β-Si3N4(0001) with 6.0 NH2 and 6.0 NH per nm², after adsorbing 5.3 HF per nm², removal of one surface atom as NH3(g), 1.50 nm² cell | rev-vdW-DF2//r²SCAN+rVV10 (remark: not checked against measurements; an upper bound) | ΔE_removal at the most favorable site found, with any ligands drawn from the surface 0.42 eV
amorphous In-Ga-Zn oxide (In:Ga:Zn = 4:1:1), O atom (bonded to 2 In and 1 Ga; 3.51 Å from the defect) at interstitial H (charge +1; as a hydroxyl; nearest metals Zn at 2.4 Å, Ga at 2.5 Å, In at 2.6 Å, In at 2.8 Å and In at 2.9 Å) | HSE06 on r²SCAN geometries (remark: such values missed their lab check; a learned potential made the glass) | nuclear quadrupole coupling constant C_Q of ¹⁷O 4.88 MHz
A-La₂O₃, La-site Ca (Ca_La), with the pure elements as reservoirs | HSE (remark: a hybrid suits this metal reservoir poorly; not checked against measurements) | energy of defect formation with the Fermi level at the gap centre 2.14 eV | most stable charge state with the Fermi level at midgap -1 e | formation energy at the VBM for charge state +1 2.45 eV | formation energy at the VBM for charge state -1 4.76 eV
GaN (P63mc) with As on 6.25% of the N sites (2.7×10²¹ cm⁻³), periodic array of neutral dopants, at the undoped r2SCAN lattice, no spin-orbit coupling | TASK on r²SCAN geometries (remark: not checked against measurements; the valence band edge is ill-defined) | computed mean energy of the second-lowest impurity band in the gap above the valence band edge 0.68 eV | computed onset of the second-lowest impurity band in the band gap above the VBM -0.03 eV | computed E_top(second-lowest impurity band, in gap) − E_VBM 1.23 eV | fraction of states filled in the second-lowest impurity band in the band gap 100 % | percentage of the second-lowest gap impurity band residing on the As atom 30 % | projection onto As's neighbours of the second-lowest in-gap impurity band 25 %